Calculated properties

We ran rev-vdW-DF2 on an ordered monolayer of the thiol C12H26S (R-SH → RS* + ½ H2, R = dodecyl) on bare WC(0001), ending in W (remark: not checked against measurements; a small difference, which magnifies errors) and found that its differential reaction energy per molecule from 3.90 to 4.55 molecules/nm² (negative = favorable) is -3.0 eV and its differential reaction energy per molecule from 4.55 to 5.47 molecules/nm² (negative = favorable) is -1.5 eV. When an ordered monolayer of the thiol C18H38S (R-SH → RS* + ½ H2, R = octadecyl) on bare tetragonal W2N(001), of the β-Mo2N type is calculated with r2SCAN+rVV10 on rev-vdW-DF2 geometries (remark: not checked against measurements; the uncoated surface has a lower, rebuilt form; a small difference, which magnifies errors), the differential reaction energy per molecule from 3.64 to 5.46 molecules/nm² (negative = favorable) is -3.6 eV. When an ordered monolayer of the carboxylic acid C12H24O2 (R-COOH → RCOO* + H*, R = undecyl, H* on a surface anion) on bare wurtzite ZnO(10-10) is calculated with r2SCAN+rVV10 on rev-vdW-DF2 geometries (remark: not checked against measurements; a small difference, which magnifies errors), the differential reaction energy per molecule from 2.98 to 3.98 molecules/nm² (negative = favorable) is -2.3 eV and the differential reaction energy per molecule from 3.98 to 4.47 molecules/nm² (negative = favorable) is -1.8 eV. We ran r2SCAN+rVV10 on rev-vdW-DF2 geometries on an ordered monolayer of the thiol C18H38S (R-SH → RS* + H*, R = octadecyl, H* on a surface anion) on clean MgO(100) surface (remark: not checked against measurements; a small difference, which magnifies errors; at one density or more, protons moved, so the layer isn't quite the equation's product) and found that its differential reaction energy per molecule from 3.25 to 3.79 molecules/nm² (negative = favorable) is -1.4 eV and its differential reaction energy per molecule from 3.79 to 4.55 molecules/nm² (negative = favorable) is -2.8 eV. When an ordered monolayer of the alcohol C8H18O (R-OH → RO* + ½ H2, R = octyl) on pristine Mo(110) is calculated with BEEF-vdW on rev-vdW-DF2 geometries (remark: not checked against measurements; a small difference, which magnifies errors), the differential reaction energy per molecule from 3.58 to 4.09 molecules/nm² (negative = favorable) is -2.0 eV and the differential reaction energy per molecule from 4.09 to 4.77 molecules/nm² (negative = favorable) is -1.4 eV. We ran optB88-vdW on rev-vdW-DF2 geometries on an ordered monolayer of the phosphonic acid C11H25O3P (R-PO(OH)2 → RPO3H* + H*, R = undecyl, H* on a surface anion) on bare AlN(10-10) (remark: not checked against measurements; a small difference, which magnifies errors; at one density or more, protons moved, so the layer isn't quite the equation's product; at one density or more, the molecules pull a cation off the surface, and may etch it) and found that its differential reaction energy per molecule from 3.24 to 4.32 molecules/nm² (negative = favorable) is -4.5 eV. When an ordered monolayer of the phosphonic acid C8H19O3P (R-PO(OH)2 → RPO3H* + ½ H2, R = octyl) on pristine Pd(111) is calculated with optB88-vdW on rev-vdW-DF2 geometries (remark: not checked against measurements; r2SCAN+rVV10's magnetism here may be an artefact; a small difference, which magnifies errors; at one density or more, without spin, though the layer may be magnetic), the differential reaction energy per molecule from 3.81 to 4.36 molecules/nm² (negative = favorable) is -1.3 eV. When an ordered monolayer of the thiol C6H6S (R-SH → RS* + H*, R = phenyl, H* on a surface anion) on bare rutile SnO<sub>2</sub>(110) is calculated with r2SCAN+rVV10 on rev-vdW-DF2 geometries (remark: not checked against measurements; sensitive to the slab's thickness; a small difference, which magnifies errors), the differential reaction energy per molecule from 2.33 to 3.11 molecules/nm² (negative = favorable) is -1.4 eV and the differential reaction energy per molecule from 3.11 to 4.66 molecules/nm² (negative = favorable) is -0.6 eV. We ran rev-vdW-DF2 on an ordered monolayer of the alkyne C12H5F17 (R-C≡CH → RCC* + ½ H2, R = 1H,1H,2H,2H-perfluorodecyl) on pristine Ni(111) (remark: not checked against measurements; a small difference, which magnifies errors) and found that its differential reaction energy per molecule from 2.40 to 2.75 molecules/nm² (negative = favorable) is -3.0 eV and its differential reaction energy per molecule from 2.75 to 3.21 molecules/nm² (negative = favorable) is -2.6 eV. We ran optB88-vdW on rev-vdW-DF2 geometries on an ordered monolayer of the silanetriol C10H7F17O3Si (O-H* + R-Si(OH)3 → O-Si(OH)2R* + H2O, R = 1H,1H,2H,2H-perfluorodecyl) on α-quartz SiO2(10-10) with 7.6 vicinal silanols per nm² (remark: not checked against measurements; the silanes aren't cross-linked; a small difference, which magnifies errors) and found that its differential reaction energy per molecule from 2.55 to 3.82 molecules/nm² (negative = favorable) is -2.0 eV. When an ordered monolayer of the thiol C6HF5S (R-SH → RS* + H*, R = pentafluorophenyl, H* on a surface anion) on bare rutile TiO<sub>2</sub>(110) is calculated with BEEF-vdW on rev-vdW-DF2 geometries (remark: not checked against measurements; sensitive to the slab's thickness; a small difference, which magnifies errors), the differential reaction energy per molecule from 2.09 to 2.61 molecules/nm² (negative = favorable) is -0.2 eV. When an ordered monolayer of the carboxylic acid C8H8O2 (R-COOH → RCOO* + ½ H2, R = benzyl) on pristine Cu(111) is calculated with rev-vdW-DF2 (remark: not checked against measurements; a small difference, which magnifies errors), the differential reaction energy per molecule from 3.64 to 4.55 molecules/nm² (negative = favorable) is -1.2 eV and the differential reaction energy per molecule from 4.55 to 5.21 molecules/nm² (negative = favorable) is 1.8 eV. We ran BEEF-vdW on rev-vdW-DF2 geometries on an ordered monolayer of the phosphonic acid C8H19O3P (R-PO(OH)2 → RPO3H* + H*, R = octyl, H* on a surface anion) on α-Al<sub>2</sub>O<sub>3</sub> (surface orientation (1-102), no adsorbates) (remark: not checked against measurements; a small difference, which magnifies errors; at one density or more, protons moved, so the layer isn't quite the equation's product) and found that its differential reaction energy per molecule from 2.74 to 4.11 molecules/nm² (negative = favorable) is -3.6 eV. When an ordered monolayer of the amine C6H7N (R-NH2 → RNH2*, R = phenyl) on bare tetragonal SrTiO3(001), TiO2-ended is calculated with optB88-vdW on rev-vdW-DF2 geometries (remark: not checked against measurements; a small difference, which magnifies errors), the differential reaction energy per molecule from 2.20 to 3.30 molecules/nm² (negative = favorable) is -1.5 eV. We ran r2SCAN+rVV10 on rev-vdW-DF2 geometries on an ordered monolayer of the phosphonic acid C8H19O3P (R-PO(OH)2 → RPO3H* + H*, R = octyl, H* on a surface anion) on bare rutile GeO2(110) (remark: not checked against measurements; sensitive to the slab's thickness; a small difference, which magnifies errors; at one density or more, not every molecule is bonded to the surface; at one density or more, a proton has passed between the heads, so the equation gives their average form) and found that its differential reaction energy per molecule from 3.74 to 4.20 molecules/nm² (negative = favorable) is -1.7 eV. When an ordered monolayer of the carboxylic acid C11H5F17O2 (R-COOH → RCOO* + H*, R = 1H,1H,2H,2H-perfluorodecyl, H* on a surface anion) on clean GaN(10-10) surface is calculated with rev-vdW-DF2 (remark: not checked against measurements; a small difference, which magnifies errors), the differential reaction energy per molecule from 2.03 to 2.43 molecules/nm² (negative = favorable) is -4.2 eV and the differential reaction energy per molecule from 2.43 to 3.04 molecules/nm² (negative = favorable) is -4.6 eV.